| Compound | Space group | Theory | Remark | Energy of mixing from Cs3Au2I and Cs3Ag2I in the C2/c structure [meV/atom] |
|---|---|---|---|---|
| Cs6Ag3AuI2 | C2, No. 5 | DFT-r2SCAN | - | 0.522 |
| Cs3AgAuI | C2/c, No. 15 | r2SCAN+D3(BJ) | doubtful: it includes the strain energy of another functional's geometry | 1.168 |